DFT results

TlCrS$_2$ [R3m, No. 160] was studied in r2SCAN, where its mass density equals 6.42 g cm⁻³, its energy relative to competing phases equals 10 meV per atom and its cohesive energy per atom equals 3.71 eV per atom.
Ti4AlGeC2 [P-6m2] was studied in r2SCAN, where its mass density equals 4.82 g cm⁻³, its energy relative to competing phases equals 17 meV per atom, its cohesive energy per atom equals 6.02 eV per atom and its electronic density of states at the Fermi level N(E$_F$) equals 0.38 per eV per atom.
KICl4 [P4/mcc] was studied in r2SCAN, where its mass density equals 2.52 g cm⁻³, its energy relative to competing phases equals 52 meV per atom and its cohesive energy per atom equals 2.16 eV per atom.
Within r2SCAN, NaLi$_3$Pd$_2$H$_6$ [Pmm2, No. 25] is found to have a mass density of 3.64 g cm⁻³, an energy relative to competing phases of 31 meV per atom, a cohesive energy per atom of 2.70 eV per atom and an electronic density of states at the Fermi level N(E$_F$) of 0.13 per eV per atom.
Within r2SCAN, RbAlF4 [P4/mbm] is found to have a mass density of 3.81 g cm⁻³, an energy relative to competing phases of -19 meV per atom and a cohesive energy per atom of 4.96 eV per atom.
Within r2SCAN, Zr2Se3S [R-3m] is found to have a mass density of 4.81 g cm⁻³ and a cohesive energy per atom of 5.27 eV per atom.
Within r²SCAN+rVV10, thallium indium diselenide [R-3m, No. 166] is found to have a mass density of 7.42 g cm⁻³, an energy relative to competing phases of 16 meV per atom and a cohesive energy per atom of 3.25 eV per atom. As measured, TlInSe2 (tetragonal, I4/mcm) has a density of 7.18 g/cm³ (single crystal, 293 K).
Ge$_2$(SH)$_2$S$_3$ [P-1, No. 2] was studied in r²SCAN+rVV10, where its mass density equals 2.71 g cm⁻³, its energy relative to competing phases equals 4 meV per atom and its cohesive energy per atom equals 3.45 eV per atom. Experimentally, it has a density of 2.652 g/cm³ (triclinic, single crystal, 173 K, calculated from X-ray cell, X-ray diffraction).
CaHf$_2$S$_4$ [P2/m, No. 10] was studied in PBEsol, where its mass density equals 6.01 g cm⁻³ and its electronic density of states at the Fermi level N(E$_F$) equals 0.33 per eV per atom.
Within r²SCAN+rVV10, Ba$_2$PtAuSb$_2$ [P-6m2, No. 187] is found to have a mass density of 8.38 g cm⁻³, an energy relative to competing phases of 0 meV per atom, a cohesive energy per atom of 4.40 eV per atom and an electronic density of states at the Fermi level N(E$_F$) of 0.30 per eV per atom.
ScIrZn$_2$ [Fm-3m, No. 225] was studied in PBEsol, where its mass density equals 10.36 g cm⁻³ and its electronic density of states at the Fermi level N(E$_F$) equals 0.62 per eV per atom.
TaNbO$_4$ [Cmmm, No. 65] was studied in r²SCAN+rVV10, where its mass density equals 7.99 g cm⁻³, its energy relative to competing phases equals 85 meV per atom, its cohesive energy per atom equals 7.25 eV per atom and its electronic density of states at the Fermi level N(E$_F$) equals 0.44 per eV per atom.